DFT results

clean Mo(110) surface, reaction AlCl3 → AlCl* + Cl* + Cl* at a full inhibitor layer of aniline (bound by aniline → C6H6N* + ½ H2; 2.6 per nm²), less one molecule per cell,, 1.54 nm² cell by optB88-vdW//r²SCAN+rVV10 (remark: not checked against measurements) -> transition-state energy (relative to the separated reactants) -2.70 eV, activation barrier (from the adsorbed state) 0.37 eV, reaction energy (from the separated reactants to the adsorbed products) -2.83 eV
clean Cu(111) surface, reaction Ru(EtCp)2 → Ru(EtCp)* + EtCp* (Ru(EtCp)2 = bis(ethylcyclopentadienyl)ruthenium) at a full inhibitor layer of octylphosphonic acid (bound by OctPO3H2 → PC8H18O3* + ½ H2; 5.4 per nm²), 1.48 nm² cell by r²SCAN+rVV10 (remark: not checked against measurements; a surface atom is drawn up, over an unknown barrier; from a constrained structure, not a true saddle; the inhibitors move aside, over an unknown barrier) -> transition-state energy (relative to the separated reactants) 8.46 eV, activation barrier (from the adsorbed state) 8.96 eV
bare TaN(100), cubic phase, distorted, reaction Ta(NMe2)5 → Ta(NMe2)4* + NMe2* (Ta(NMe2)5 = pentakis(dimethylamido)tantalum) at a full inhibitor layer of aniline (bound by aniline → C6H6N* + ½ H2; 3.9 per nm²), 1.54 nm² cell by r²SCAN+rVV10 (remark: not checked against measurements; a structure isn't fully relaxed; from a constrained structure, not a true saddle; its electronic state is in doubt; the ideal slab's distortion is peculiar to this cell) -> transition-state energy (relative to the separated reactants) 5.88 eV, activation barrier (from the adsorbed state) 6.60 eV, shift of the transition-state energy by the inhibitor (inhibited less uninhibited surface, each at its best site) 8.61 eV
bare TiN(100), reaction MoCl5 → MoCl4* + Cl* at a full inhibitor layer of CF3C2H4SH (bound by CF3C2H4SH → C3H4SF3* + ½ H2; 5.6 per nm²), 1.78 nm² cell by optB88-vdW//r²SCAN+rVV10 (remark: not checked against measurements; the top may be a constrained point on the way into the layer) -> transition-state energy (relative to the separated reactants) 4.65 eV, shift of the transition-state energy by the inhibitor (inhibited less uninhibited surface, each at its best site) 9.71 eV
hydroxylated (-111) surface of monoclinic HfO₂ with terminal and bridging OH coverages of 2.3 and 2.3 nm⁻², respectively, reaction O-H* + Ru(EtCp)2 → O-Ru(EtCp)* + EtCpH (Ru(EtCp)2 = bis(ethylcyclopentadienyl)ruthenium) at a full inhibitor layer of (dimethylamino)trimethylsilane (bound by SiMe3(NMe2) + H* → SiC3H9* + C2H7N; 3.1 per nm²), less one molecule per cell,, 1.31 nm² cell by r²SCAN+rVV10 (remark: not checked against measurements; the reference layer relaxed to a lower form) -> transition-state energy (relative to the separated reactants) 1.56 eV, activation barrier (from the adsorbed state) 2.27 eV, shift of the transition-state energy by the inhibitor (inhibited less uninhibited surface, each at its best site) 0.65 eV, reaction energy (from the separated reactants to the adsorbed products) 1.55 eV, reaction energy (from the separated reactants to the separated products) 2.09 eV
hydroxylated rutile SnO2(110), with 4.7 terminal OH and 4.7 bridging OH per nm², reaction O-[C3H9Si]* + MoCl5 → O-MoCl4* + [C3H9Si]Cl at a full inhibitor layer of (dimethylamino)trimethylsilane (bound by SiMe3(NMe2) + H* → SiC3H9* + C2H7N; 2.3 per nm²), less one molecule per cell,, 1.29 nm² cell by rev-vdW-DF2//r²SCAN+rVV10 (remark: not checked against measurements; a higher saddle may lie on the way; an unconfirmed saddle; sensitive to the slab's thickness) -> transition-state energy (relative to the separated reactants) 2.52 eV, activation barrier (from the adsorbed state) 3.65 eV
bare WC(0001) with an outermost W layer, reaction Hf(NEtMe)4 → C12H31HfN4* + H* (by C-H scission; Hf(NEtMe)4 = tetrakis(ethylmethylamido)hafnium), 0.88 nm² cell by rev-vdW-DF2//r²SCAN+rVV10 (remark: r2SCAN+rVV10 missed its lab check on barriers; crowded by its periodic images) -> transition-state energy (relative to the separated reactants) -3.16 eV
amorphous SiO2 with 4.1 OH per nm², reaction O-H* + Mo(MeCp)(CO)2(NO) → O-Mo(CO)2(NO)* + MeCpH (Mo(MeCp)(CO)2(NO) = dicarbonyl(methylcyclopentadienyl)(nitrosyl)molybdenum) at a full inhibitor layer of (dimethylamino)trimethylsilane (bound by SiMe3(NMe2) + H* → SiC3H9* + C2H7N; 2.8 per nm²), less one molecule per cell,, 1.45 nm² cell by optB88-vdW//r²SCAN+rVV10 (remark: not checked against measurements; from a constrained structure, not a true saddle; one patch of a glass that a learned potential made; the slab has a lower form) -> transition-state energy (relative to the separated reactants) 0.24 eV, activation barrier (from the adsorbed state) 1.19 eV, shift of the transition-state energy by the inhibitor (inhibited less uninhibited surface, each at its best site) -0.19 eV
hydroxylated wz-ZnO(0001) slab with a bridging OH surface density of 5.6 nm⁻², reaction Ru(tmm)(CO)3 → Ru(tmm)(CO)2* + CO (Ru(tmm)(CO)3 = tricarbonyl(trimethylenemethane)ruthenium) at a full inhibitor layer of (dimethylamino)trimethylsilane (bound by SiMe3(NMe2) + H* → SiC3H9* + C2H7N; 2.8 per nm²), less one molecule per cell,, 1.44 nm² cell by r²SCAN+rVV10 (remark: not checked against measurements; from a constrained structure, not a true saddle; the polar slab has an unscreened field) -> transition-state energy (relative to the separated reactants) 0.87 eV, activation barrier (from the adsorbed state) 1.73 eV, shift of the transition-state energy by the inhibitor (inhibited less uninhibited surface, each at its best site) 0.35 eV
clean W(110) surface, reaction [C3H4F3S]* + MoCl5 → Cl* + [C3H4F3S]MoCl4 at a full inhibitor layer of CF3C2H4SH (bound by CF3C2H4SH → C3H4SF3* + ½ H2; 6.1 per nm²), 1.48 nm² cell by rev-vdW-DF2//r²SCAN+rVV10 (remark: not checked against measurements; the top may be a constrained point on the way into the layer) -> transition-state energy (relative to the separated reactants) 5.79 eV
OH-covered wurtzite CoO(0001) (5.7 bridging OH/nm²) as a model for the native oxide on Co, reaction C3H9Si* + H2O → C3H10OSi + H* at a full inhibitor layer of (dimethylamino)trimethylsilane (bound by SiMe3(NMe2) + H* → SiC3H9* + C2H7N; 2.8 per nm²), 1.40 nm² cell by r²SCAN+rVV10 (remark: this method missed its lab check on layers' densities and losses; a higher saddle may lie on the way; a lower path may exist; the saddle covers only part of the step) -> transition-state energy (relative to the separated reactants) 0.81 eV
clean Ru(0001) surface, reaction Ru(tmm)(CO)3 → C7H5O3Ru* + H* (by C-H scission; Ru(tmm)(CO)3 = tricarbonyl(trimethylenemethane)ruthenium) at a full inhibitor layer of FC6H4NH2 (bound by FC6H4NH2 → C6H5NF* + ½ H2; 2.5 per nm²), 1.57 nm² cell by optB88-vdW//r²SCAN+rVV10 (remark: not checked against measurements; the top may be a constrained point on the way into the layer) -> transition-state energy (relative to the separated reactants) 0.77 eV, shift of the transition-state energy by the inhibitor (inhibited less uninhibited surface, each at its best site) 3.49 eV
clean Pt(111) surface, reaction Ru(EtCp)(NC4H4) → C11H12NRu* + H* (by C-H scission; Ru(EtCp)(NC4H4) = (ethylcyclopentadienyl)(pyrrolyl)ruthenium), 1.07 nm² cell by RPBE//r²SCAN+rVV10 (remark: r2SCAN+rVV10 missed its lab check on barriers; its electronic state is in doubt) -> transition-state energy (relative to the separated reactants) 0.94 eV, largest barrier from a minimum on the path itself 0.97 eV
a-Al₂O₃ with a surface OH coverage of 7.2 per nm², reaction O-[C4H11Si]* + MoO2Cl2 → O-MoOCl2(O[C4H11Si])* at a full inhibitor layer of butylsilane (bound by SiH3(nBu) + H* → SiC4H11* + H2; 2.7 per nm²), less one molecule per cell,, 1.11 nm² cell by HSE06-D3(BJ)//r²SCAN+rVV10 (remark: not checked against measurements; an unconfirmed saddle; one patch of a glass that a learned potential made; the slab has a lower form; the top may be a constrained point on the way into the layer) -> transition-state energy (relative to the separated reactants) -0.33 eV, activation barrier (from the adsorbed state) 0.58 eV
model native oxide of Mo: a-MoO₃, 4.1 OH nm⁻², reaction MoCl5 → MoCl4* + Cl* at a full inhibitor layer of bis(dimethylamino)dimethylsilane (bound by SiMe2(NMe2)2 + H* → SiC4H12N* + C2H7N; 2.0 per nm²), 1.46 nm² cell by r²SCAN+rVV10 (remark: not checked against measurements; an unconfirmed saddle; one patch of a glass that a learned potential made) -> transition-state energy (relative to the separated reactants) -0.83 eV, shift of the transition-state energy by the inhibitor (inhibited less uninhibited surface, each at its best site) -0.05 eV
hydroxylated h-La₂O₃(0001) with 10.0 OH nm⁻², reaction [C4H9S]* + Ru(tmm)(CO)3 → [C4H9S]Ru(tmm)(CO)2* + CO (Ru(tmm)(CO)3 = tricarbonyl(trimethylenemethane)ruthenium) at a full inhibitor layer of butanethiol (bound by BuSH + OH* → C4H9S* + H2O; 5.8 per nm²), less one molecule per cell,, 1.20 nm² cell by optB88-vdW//r²SCAN+rVV10 (remark: not checked against measurements; a higher saddle may lie on the way; a spectator ligand has slipped on or left its metal; an unconfirmed saddle; other bonds change too; the slab has a lower form; the surface has many forms, and lower ones may exist) -> transition-state energy (relative to the separated reactants) 2.44 eV, activation barrier (from the adsorbed state) 3.29 eV
clean Co(0001) surface, reaction C4H7O* + H2 → butanal + H* at a full inhibitor layer of butanal (bound by butanal → C4H7O* + ½ H2; 6.1 per nm²), 1.47 nm² cell by r²SCAN+rVV10 (remark: this method missed its lab check on layers' densities and losses; a higher saddle may lie on the way; the reference surface relaxed to a lower form; the surface rearranged as it relaxed) -> transition-state energy (relative to the separated reactants) 0.46 eV
OH/H₂O-terminated GaN(0001), with OH on 3/4 and H₂O on 1/4 of the topmost Ga atoms, reaction O-H* + MoO2Cl2 → O-MoOCl2(OH)*, 1.05 nm² cell by optB88-vdW//r²SCAN+rVV10 (remark: r2SCAN+rVV10 missed its lab check on barriers; other bonds change too; the polar slab has an unscreened field; the slab has a lower form) -> transition-state energy (relative to the separated reactants) -0.63 eV